Cs2K2HgSb2 (space group R-3m), (11-20) surface, 12.2 Å film
functional: HSE06
ionization potential (IP): 3.02 eV

InAsS3, point defect Ti_As in a sheet, substituted fraction x = 1/4
functional: r²SCAN
remark: doubtful
ionization potential (IP): 5.72 eV